According to binary-encounter-Bethe (BEB) theory on Hartree-Fock orbitals with an ωB97M-V threshold, gaseous W(CF3)F5 (name: pentafluoro(trifluoromethyl)tungsten) (remark: not checked against measurements; its ionization threshold is unsure; Hartree-Fock's electronic state may differ from DFT's) has a total electron-impact ionization cross section at 15 eV of 0.142 Å², a total electron-impact ionization cross section at 20 eV of 0.574 Å², a total electron-impact ionization cross section at 30 eV of 3.82 Å², a total electron-impact ionization cross section at 50 eV of 8.12 Å², a total electron-impact ionization cross section at 70 eV of 10.2 Å² and a total electron-impact ionization cross section at 100 eV of 11.4 Å².
At the binary-encounter-Bethe (BEB) theory on Hartree-Fock orbitals with an ωB97M-V threshold level, gaseous MoO2HCl (name: chlorohydridodioxomolybdenum) (remark: not checked against measurements; Hartree-Fock's electronic state may differ from DFT's) shows a total electron-impact ionization cross section at 15 eV of 0.610 Å², a total electron-impact ionization cross section at 20 eV of 2.58 Å², a total electron-impact ionization cross section at 30 eV of 5.68 Å², a total electron-impact ionization cross section at 50 eV of 8.45 Å², a total electron-impact ionization cross section at 70 eV of 9.30 Å² and a total electron-impact ionization cross section at 100 eV of 9.39 Å².
At the binary-encounter-Bethe (BEB) theory on Hartree-Fock orbitals with an ωB97M-V threshold level, gaseous HfF3(OH) (name: trifluoro(hydroxo)hafnium) (remark: not checked against measurements; Hartree-Fock's electronic state may differ from DFT's) shows a total electron-impact ionization cross section at 15 eV of 0.203 Å², a total electron-impact ionization cross section at 20 eV of 1.10 Å², a total electron-impact ionization cross section at 30 eV of 3.51 Å², a total electron-impact ionization cross section at 50 eV of 6.06 Å², a total electron-impact ionization cross section at 70 eV of 7.24 Å² and a total electron-impact ionization cross section at 100 eV of 7.80 Å².
At the binary-encounter-Bethe (BEB) theory on Hartree-Fock orbitals with an ωB97M-V threshold level, gaseous GeF3Br (name: bromotrifluorogermane) (remark: not checked against measurements) shows a total electron-impact ionization cross section at 15 eV of 0.576 Å², a total electron-impact ionization cross section at 20 eV of 1.86 Å², a total electron-impact ionization cross section at 30 eV of 4.57 Å², a total electron-impact ionization cross section at 50 eV of 7.21 Å², a total electron-impact ionization cross section at 70 eV of 8.11 Å² and a total electron-impact ionization cross section at 100 eV of 8.32 Å².
According to binary-encounter-Bethe (BEB) theory on Hartree-Fock orbitals with an ωB97M-V threshold, gaseous InF3(OMe2) (name: (dimethyl ether)trifluoroindium) (remark: not checked against measurements) has a total electron-impact ionization cross section at 15 eV of 0.187 Å², a total electron-impact ionization cross section at 20 eV of 1.86 Å², a total electron-impact ionization cross section at 30 eV of 5.66 Å², a total electron-impact ionization cross section at 50 eV of 10.0 Å², a total electron-impact ionization cross section at 70 eV of 11.8 Å² and a total electron-impact ionization cross section at 100 eV of 12.5 Å².
According to binary-encounter-Bethe (BEB) theory on Hartree-Fock orbitals with an ωB97M-V threshold, gaseous BH(OH)2 (name: dihydroxyborane) (remark: not checked against measurements) has a total electron-impact ionization cross section at 15 eV of 0.347 Å², a total electron-impact ionization cross section at 20 eV of 1.29 Å², a total electron-impact ionization cross section at 30 eV of 3.10 Å², a total electron-impact ionization cross section at 50 eV of 4.82 Å², a total electron-impact ionization cross section at 70 eV of 5.41 Å² and a total electron-impact ionization cross section at 100 eV of 5.52 Å².
At the binary-encounter-Bethe (BEB) theory on Hartree-Fock orbitals with an ωB97M-V threshold level, gaseous [AlF3]2 (name: aluminium trifluoride dimer) (remark: not checked against measurements; its ionization threshold is unsure) shows a total electron-impact ionization cross section at 15 eV of 0.00494 Å², a total electron-impact ionization cross section at 20 eV of 0.586 Å², a total electron-impact ionization cross section at 30 eV of 3.34 Å², a total electron-impact ionization cross section at 50 eV of 6.65 Å², a total electron-impact ionization cross section at 70 eV of 8.19 Å² and a total electron-impact ionization cross section at 100 eV of 9.00 Å².
At the binary-encounter-Bethe (BEB) theory on Hartree-Fock orbitals with an ωB97M-V threshold level, gaseous OH (name: hydroxyl radical) (remark: not checked against measurements) shows a total electron-impact ionization cross section at 15 eV of 0.0442 Å², a total electron-impact ionization cross section at 20 eV of 0.306 Å², a total electron-impact ionization cross section at 30 eV of 0.889 Å², a total electron-impact ionization cross section at 50 eV of 1.50 Å², a total electron-impact ionization cross section at 70 eV of 1.74 Å² and a total electron-impact ionization cross section at 100 eV of 1.82 Å².